Computed values

| Formula | Symmetry | Case | Functional | Remark | Result | expt. |
|---|---|---|---|---|---|---|
| Pd2Ni | I4/mmm | neutral Ni vacancy, 27-atom cell | PBEsol | doubtful | total spin moment per cell 11.19 Bohr magnetons | - |
| Hf2Zn3(001) | Cmcm, #63 | 4.2 Å thick layer | PBEsol | - | specific surface energy 1.71 J m⁻² | - |
| Ru2PtNiAl4 | P4/mmm, #123 | - | r2SCAN | - | density of electronic states g(E) within roughly 0.4 eV on either side of the Fermi level 0.287 states/eV per atom | - |
| ZrNb2VN4(100) | Imm2, #44 | 7.4 Å thick layer | PBEsol | - | calculated energy band gap 0.00 eV | - |
| Ca5MgS6 | C2/m, #12 | neutral missing calcium atom (site 1 of 3), 36 atoms/cell | HSE06 | doubtful: the moment doesn't fit the electron count, so bands are partly filled on this k-mesh | calculated largest energy gap near the Fermi level 3.408 eV; calculated electronic gap between occupied and empty levels 0.000 eV; total spin moment per cell 1 Bohr magnetons; largest local magnetic moment (spin contribution) 0.154 Bohr magnetons | - |
| MgSbSe2I | C2/m | - | r2SCAN | - | V/N 28.4 Å³/atom | - |
| Hg2Zn3Se5(100) | Imm2, #44 | 6.2 Å thick layer | HSE06 | - | calculated minimum direct band gap 2.169 eV | - |
| Mg4CuIn | C2/c | - | MACE-MPA-0 (machine-learned potential) | - | V/N 21.3 Å³/atom | - |
| HfSn3S3Se5 | P3m1 | neutral Sn-on-Se antisite (site 3 of 5), 36-atom cell, from the pure elements | optB88-vdW | doubtful: it includes the strain energy of another functional's geometry | defect formation enthalpy ΔHf 0.29 eV | - |
| TaPd5Zn4(110) | P4/mmm, #123 | 6.0 Å thick layer | PBEsol | - | specific surface energy 1.79 J m⁻² | - |
| Pd2Au3Sn2(100) | C2/m, #12 | 13.8 Å thick layer | LDA | - | work function Φ 4.80 eV | - |
| RuCoNiAl | - | slab model of the (100) surface, ca. 7 Å thick | HSE06 | - | density of electronic states g(E) within roughly 0.2 eV on either side of the Fermi level 0.235 states/eV per atom; spin polarization ratio near the Fermi energy 8.08 %; largest local magnetic moment (spin contribution) 1.999 Bohr magnetons | - |
| Ni4Au2Si7(001) | C2/m, #12 | 22.4 Å thick layer | r2SCAN+SOC | - | work function Φ 4.93 eV | - |
| NbWS3Se | P1, #1 | - | r2SCAN+D3(BJ) | - | cell parameter a 3.289 Å; length of lattice vector b 5.701 Å; lattice constant c 6.420 Å; mass density 6.519 g/cm³; mean NN distance 2.435 Å; average distance from W to its 6 nearest neighbors 2.456 Å | - |
| La3CoBi | R-3m | Si substituting for Bi, 1 in 7 | HSE06 | - | density of electronic states g(E) within roughly 0.4 eV on either side of the Fermi level 0.704 states/eV per atom | - |
| wurtzite-stannite Ag2ZnGeS4 | - | - | PBE0 | - | calculated largest energy gap near the Fermi level 2.576 eV; calculated electronic gap between occupied and empty levels 2.576 eV | Ag2ZnGeS4 (phase not stated): band gap 2.5 eV (powder) |
| CaPt5Sb | P-1, #2 | neutral calcium antisite on the platinum site (12-fold site), 42 atoms/cell | PBEsol | - | average outward displacement of the defect's nearest neighbors 0.088 Å; maximum change in position of a host atom 0.268 Å | - |
| η2-AlCu | - | - | BLYP | - | density of electronic states g(E) within roughly 0.4 eV on either side of the Fermi level 0.215 states/eV per atom | - |
| CdSnSb2 | - | slab model of the (110) surface, ca. 14 Å thick, outermost antimony exchanged for phosphorus | r2SCAN | - | calculated energy band gap 0.43 eV | - |
| Zn5SSe2Te2(010) | Cm, #8 | 4.1 Å thick layer | HISS | - | calculated energy band gap 3.77 eV | - |
| Li4OsH6 | R-3c, #167 | neutral osmium antisite on the lithium site (6-fold site), 44 atoms/cell | LAK | - | total spin moment per cell 1 Bohr magnetons; largest local magnetic moment (spin contribution) 0.706 Bohr magnetons | - |
| W4SiSe7 | Cm, #8 | well-separated dopants | rMS-RPBEl | doubtful: it includes the strain energy of another functional's geometry | defect pairing energy (negative when pairing is favourable) -0.060 eV | - |
| Pd4Au2Cu5 | C2/m | (100) surface, 6.4 Å film | r2SCAN | - | mean NN distance 2.532 Å; film thickness (nucleus to nucleus) 5.306 Å; minimum atomic pair distance r_min 2.448 Å | - |
| Au3Ag(100) | I4/mmm, #139 | 6.1 Å thick layer | EAM (force field) | - | specific surface energy 1.03 J m⁻² | - |